Calculated properties

r²SCAN-D4/SMD//B3LYP-D4 run on Si–H bond cleavage in the silicon cluster model SiH(SiH₃)₂-H by OH⁻ in aqueous solution, 2 further explicit waters, etchant at 1 mol/L, associative path (remark: this method missed its lab check; in ωB97M-V/SMD it lies below a neighboring minimum, so is no barrier from that side) finished: relative Gibbs energy of the third transition state (hydrogen transfer, 25 °C, separated reactants = 0) = 33.3 kJ mol⁻¹
LC-ωPBE-D3(BJ)/SMD//B3LYP-D4 run on cleavage of the Si–H bond in the Si(SiH₃)(SnH₃)(OH)–H cluster model of SiGeSn by OH⁻ in aqueous solution, 3 further explicit waters, etchant at 1 mol/L, associative path (remark: this method missed its lab check; in ωB97M-V/SMD it lies below a neighboring minimum, so is no barrier from that side) finished: relative Gibbs energy of the third transition state (hydrogen transfer, 25 °C, separated reactants = 0) = 24.3 kJ mol⁻¹